Bi impurity in purple plague in Fm-3m (Δμ_i ≤ 0 and vacancy E_f ≥ 0 as the only bounds on the rich limits, no limits from other compounds) was studied in r2SCAN (remark: this method missed its lab check; this route is in doubt), where its activation energy for Al-vacancy-mediated diffusion at equilibrium under Au-rich conditions, referenced to the most stable site equals 1.70 eV and its Al-rich equilibrium activation enthalpy of diffusion via V_Al, with its most stable site as the zero of energy equals 3.22 eV.